Computed values

- CH₄/chlorinated m-HfO₂(1̄11) with 2.3 terminal + 6.9 bridging Cl nm⁻², coverage 0.76 × 10¹⁴ cm⁻², molecular state: r2SCAN+rVV10 minimum non-bonding separation of adsorbate H from surface Cl 3.10 angstrom, largest change in C-H bond length on adsorption 0.002 angstrom
- Mo(NtBu)2(NMe2)2 adsorbed on Si(100)-(2×1), with one Cl on each dimer atom, coverage 0.42 × 10¹⁴ cm⁻², molecular state: r2SCAN+rVV10 (remark: the gap nearly closes, so it's sensitive to the cell and method) minimum non-bonding separation of adsorbate H from surface Cl 2.89 angstrom